DFT results

HSE06+D3 gives P2TeSe8 (space group C2/m) a calculated smallest direct gap of 0.885 eV. BEEF-vdW predicts that Hf2PtSe3Te3 (space group Cm) (+0.8% uniaxial strain along [100]) has a calculated smallest direct gap of 0.438 eV. GLLB-SC predicts that MgZn3Hg2Te6 (space group C2) has a calculated smallest direct gap of 1.244 eV. HSE predicts that Mg2HfZrN4 (space group P2/m) (-2% biaxial strain in the (001) plane) has a calculated smallest direct gap of 1.947 eV, a hole mass (harmonic mean over directions) of 0.466 m_e, an energy relative to the unstrained cell of 14.08 meV/atom and a mean in-plane stress, positive in tension of -10.36 GPa. GW (G0W0@r²SCAN) gives Sr2ZrTiO6 (space group P4/mmm) a calculated smallest direct gap of 3.997 eV and a median energy of the optical transitions of 9.375 eV. PBEsol0 gives Cu2PbSnSeTe3 (space group Ama2) a calculated smallest direct gap of 1.829 eV. HSE gives In2O3 (space group Cmc2_1) a calculated smallest direct gap of 2.709 eV. In the lab, In2O3 (cubic, Ia-3) shows a band gap of 2.8 eV. GW (G0W0@HSE06) predicts that PdSeBr (space group C2/m) has a calculated smallest direct gap of 2.574 eV.